| compound | space group | case | functional | result | experiment |
|---|---|---|---|---|---|
| CaAgAs | P-62m | - | DFT (r2SCAN) | polycrystalline shear modulus in the Voigt-Reuss-Hill approximation 40.49 GPa; VRH Young's modulus 101.0 GPa; ΔE (vs. P63mc phase) -38.39 meV atom⁻¹; isotropic Poisson ratio (VRH) 0.248; longitudinal sound speed in the polycrystalline material 4.580 km s⁻¹; v_t (polycrystal) 2.652 km s⁻¹ | - |
| NaCl-type InTe | - | - | MACE-MPA-0 (machine-learned potential) | polycrystalline shear modulus in the Voigt-Reuss-Hill approximation 14.99 GPa; VRH Young's modulus 39.46 GPa; elastic constant C11 66.46 GPa; elastic constant C12 20.54 GPa; elastic constant C44 11.19 GPa; isotropic Poisson ratio (VRH) 0.317 | - |
| BaSr2Zn3O6 | C2 | - | rigid-ion Morse (force field) | polycrystalline shear modulus in the Voigt-Reuss-Hill approximation 27.32 GPa; VRH Young's modulus 73.52 GPa; isotropic Poisson ratio (VRH) 0.345; longitudinal sound speed in the polycrystalline material 4.685 km s⁻¹; v_t (polycrystal) 2.277 km s⁻¹; θ_D from elastic constants 303.1 K | - |
| In2Al3AsBi4 | R3m | - | DFT (r2SCAN) | polycrystalline shear modulus in the Voigt-Reuss-Hill approximation 23.10 GPa; VRH Young's modulus 59.03 GPa; elastic constant C11 78.80 GPa; elastic constant C12 29.66 GPa; elastic constant C13 23.72 GPa; elastic constant C33 86.59 GPa | - |
| Al3NP2 | P3m1 | at the lattice parameters of Ga3NP2 | DFT-PBEsol | polycrystalline shear modulus in the Voigt-Reuss-Hill approximation 45.57 GPa; VRH Young's modulus 118.2 GPa; elastic constant C11 151.0 GPa; elastic constant C12 66.24 GPa; elastic constant C13 55.92 GPa; elastic constant C33 221.3 GPa | - |
| wurtzite InP | P6_3mc | - | DFT-PBEsol | polycrystalline shear modulus in the Voigt-Reuss-Hill approximation 31.91 GPa; VRH Young's modulus 82.55 GPa; elastic constant C11 112.9 GPa; elastic constant C12 48.92 GPa; elastic constant C13 36.59 GPa | InP (F-43m): shear modulus = 33 GPa, Young's modulus = 89 GPa |
| MnFeNi4Ga2 | P4/mmm | - | DFT-PBEsol | polycrystalline shear modulus in the Voigt-Reuss-Hill approximation 69.52 GPa; VRH Young's modulus 185.7 GPa; elastic constant C11 250.1 GPa; elastic constant C12 130.3 GPa; elastic constant C13 176.1 GPa; elastic constant C33 239.9 GPa | - |
| LaFAt2 | R3m | - | PET-MAD-S 1.6+D3(BJ) (machine-learned potential) | polycrystalline shear modulus in the Voigt-Reuss-Hill approximation 14.52 GPa; VRH Young's modulus 36.86 GPa; elastic constant C11 67.64 GPa; elastic constant C12 31.21 GPa; elastic constant C13 6.85 GPa; elastic constant C33 36.27 GPa | - |
| TaCoNi2 | P4/mmm | - | SevenNet-l3i5 (machine-learned potential) | polycrystalline shear modulus in the Voigt-Reuss-Hill approximation 65.03 GPa; VRH Young's modulus 179.3 GPa; elastic constant C11 316.3 GPa; elastic constant C12 232.9 GPa; elastic constant C13 190.4 GPa; elastic constant C33 348.2 GPa | - |
| Cs2Sr2PAs | P4mm | - | MACE-MPA-0 (machine-learned potential) | polycrystalline shear modulus in the Voigt-Reuss-Hill approximation 7.67 GPa; VRH Young's modulus 20.06 GPa; elastic constant C11 34.76 GPa; elastic constant C12 5.89 GPa; elastic constant C13 13.36 GPa; elastic constant C33 22.36 GPa | - |
| V2ZrTiSi4 | Pm | - | PET-OMAD-S (machine-learned potential) | polycrystalline shear modulus in the Voigt-Reuss-Hill approximation 98.12 GPa; VRH Young's modulus 243.5 GPa; isotropic Poisson ratio (VRH) 0.241; longitudinal sound speed in the polycrystalline material 7.511 km s⁻¹; v_t (polycrystal) 4.389 km s⁻¹; θ_D from elastic constants 595.7 K | - |
| VFeGaC | P-3m1 | - | MACE-MPA-0 (machine-learned potential) | polycrystalline shear modulus in the Voigt-Reuss-Hill approximation 72.92 GPa; VRH Young's modulus 191.2 GPa; elastic constant C11 296.3 GPa; elastic constant C12 125.0 GPa; elastic constant C13 124.4 GPa; elastic constant C33 202.5 GPa | - |
| Ba2UCrO6 | Fm-3m | - | DFT (r2SCAN) | polycrystalline shear modulus in the Voigt-Reuss-Hill approximation 80.09 GPa; VRH Young's modulus 204.4 GPa; largest single-site spin moment (m_max) 2.389 Bohr magnetons; isotropic Poisson ratio (VRH) 0.276; longitudinal sound speed in the polycrystalline material 5.824 km s⁻¹; v_t (polycrystal) 3.238 km s⁻¹ | - |
| LaTlSe2 | R-3m | - | MACE-MPA-0 (machine-learned potential) | polycrystalline shear modulus in the Voigt-Reuss-Hill approximation 18.37 GPa; VRH Young's modulus 46.79 GPa; elastic constant C11 63.96 GPa; elastic constant C12 20.24 GPa; elastic constant C13 22.37 GPa; elastic constant C33 53.31 GPa | - |
| In4AlN5 | Cm | - | PET-OMat-S+D3(BJ) (machine-learned potential) | polycrystalline shear modulus in the Voigt-Reuss-Hill approximation 62.80 GPa; VRH Young's modulus 163.5 GPa; isotropic Poisson ratio (VRH) 0.301; empirically predicted hardness H_V 9.483 GPa; longitudinal sound speed in the polycrystalline material 5.893 km s⁻¹; v_t (polycrystal) 3.142 km s⁻¹ | - |
| Ba2HgSe2F2 | P-4m2 | - | SevenNet-0+D3(BJ) (machine-learned potential) | polycrystalline shear modulus in the Voigt-Reuss-Hill approximation 18.74 GPa; VRH Young's modulus 49.24 GPa; elastic constant C11 78.62 GPa; elastic constant C12 27.66 GPa; elastic constant C13 35.59 GPa; elastic constant C33 49.16 GPa | - |